## lithium metaplumbate in C2/c
r2SCAN, averaged at 300 K results
average hole effective mass: 1.73 mₑ

## Sr6Si2NH in P4/m
r2SCAN, averaged at 300 K results
average hole effective mass: 0.27 mₑ

## MgKSb in P4/nmm
a calculation of effective masses (r2SCAN on HSE06's structure, without spin-orbit coupling) results
average hole effective mass: 0.64 mₑ
electron DOS mass: 0.42 mₑ
m*e along the lightest axis: 0.22 mₑ
electron effective mass in the heaviest direction: 1.66 mₑ
energy separation to the next conduction band at the CBM: 0.18 eV
density of states effective mass of holes mdh: 3.62 mₑ

## Mo2WSe6 in P-6m2
r2SCAN+D4, averaged at 300 K results
average hole effective mass: 0.98 mₑ

## SnSr3S4 in R3m
r2SCAN+rVV10, averaged at 300 K results
average hole effective mass: 0.22 mₑ

## SnCaN2 in R-3m
a calculation of effective masses (r2SCAN on HSE06's structure, without spin-orbit coupling) results
average hole effective mass: 0.78 mₑ
electron DOS mass: 0.21 mₑ
m*e along the lightest axis: 0.21 mₑ
electron effective mass in the heaviest direction: 0.23 mₑ
energy separation to the next conduction band at the CBM: 2.30 eV
density of states effective mass of holes mdh: 4.04 mₑ

## zinc silicon arsenide in Pna21
a calculation of effective masses (r2SCAN on HSE06's structure, without spin-orbit coupling) results
average hole effective mass: 0.42 mₑ
electron DOS mass: 0.88 mₑ
m*e along the lightest axis: 0.22 mₑ
electron effective mass in the heaviest direction: 1.59 mₑ
energy separation to the next conduction band at the CBM: 0.42 eV
density of states effective mass of holes mdh: 0.55 mₑ

## SiPCl in R3m
r2SCAN+rVV10, averaged at 300 K results
average hole effective mass: 0.67 mₑ

## InCuSi2As4 in I-4
r2SCAN+rVV10, averaged at 300 K results
average hole effective mass: 0.41 mₑ

## Li3ReO5 in P-1
r2SCAN, averaged at 300 K results
average hole effective mass: 5.47 mₑ

## InHg2Se3I in P21
r2SCAN+rVV10, averaged at 300 K results
average hole effective mass: 0.84 mₑ

## FeP4 in C2221
r2SCAN, averaged at 300 K results
average hole effective mass: 0.962 mₑ

## In2AgSe3I in P1
r2SCAN+rVV10, averaged at 300 K results
average hole effective mass: 0.83 mₑ

## ZnMg3O4 in Pmn21
r2SCAN, averaged at 300 K results
average hole effective mass: 3.16 mₑ

## Cs2SnI6 in Fm-3m
r2SCAN, averaged at 300 K results
average hole effective mass: 1.305 mₑ

## Pa2SnO6 in P-31m
r2SCAN+rVV10, averaged at 300 K results
average hole effective mass: 1.29 mₑ

## bismuth sulfide iodide in Pnma
r2SCAN, averaged at 300 K results
average hole effective mass: 1.03 mₑ

## BiLi2SeBr3 in R3m
r2SCAN, averaged at 300 K results
average hole effective mass: 2.43 mₑ

## HgSb2O6 in P-31m
a calculation of effective masses (r2SCAN on HSE06's structure, without spin-orbit coupling) results
average hole effective mass: 1.18 mₑ
electron DOS mass: 0.22 mₑ
m*e along the lightest axis: 0.22 mₑ
electron effective mass in the heaviest direction: 0.23 mₑ
energy separation to the next conduction band at the CBM: 4.99 eV
density of states effective mass of holes mdh: 7.20 mₑ

## AsI3 in R-3
a calculation of effective masses (r2SCAN on HSE06+D3's structure, without spin-orbit coupling) results
average hole effective mass: 1.59 mₑ
electron DOS mass: 2.99 mₑ
m*e along the lightest axis: 1.00 mₑ
electron effective mass in the heaviest direction: 1.03 mₑ
energy separation to the next conduction band at the CBM: 0.17 eV
density of states effective mass of holes mdh: 4.76 mₑ

## Cd2SiO4 in I-4
a calculation of effective masses (r2SCAN on HSE06's structure, without spin-orbit coupling) results
average hole effective mass: 3.20 mₑ
electron DOS mass: 0.39 mₑ
m*e along the lightest axis: 0.38 mₑ
electron effective mass in the heaviest direction: 0.41 mₑ
energy separation to the next conduction band at the CBM: 4.44 eV
density of states effective mass of holes mdh: 6.72 mₑ

## ScSI in Pmmn
r2SCAN+rVV10, averaged at 300 K results
average hole effective mass: 0.49 mₑ

## CaSb2S4 in R-3m
r2SCAN+rVV10, averaged at 300 K results
average hole effective mass: 1.28 mₑ

## Ge5Te4S in R3m
r2SCAN+D4, averaged at 300 K results
average hole effective mass: 0.56 mₑ

## Sc2CI2 in P-3m1
r2SCAN+rVV10, averaged at 300 K results
average hole effective mass: 0.50 mₑ

## Li2PbO2 in P-3m1
PBE, averaged at 300 K results
average hole effective mass: 1.396 mₑ

## Mn2ThSiAs4 in I-42m
r2SCAN, averaged at 300 K results
average hole effective mass: 0.62 mₑ

## calcium hydride iodide in P4/nmm
r2SCAN, averaged at 300 K results
average hole effective mass: 0.73 mₑ

## 3R-indium zinc sulfide
r2SCAN+rVV10, averaged at 300 K results
average hole effective mass: 0.81 mₑ

## TeS in P3221
r2SCAN, averaged at 300 K results
average hole effective mass: 0.73 mₑ

## Bi2Sr4O in I4mm
r2SCAN+rVV10, averaged at 300 K results
average hole effective mass: 0.39 mₑ

## Al2Pb4O7 in P-3m1
r2SCAN, averaged at 300 K results
average hole effective mass: 1.13 mₑ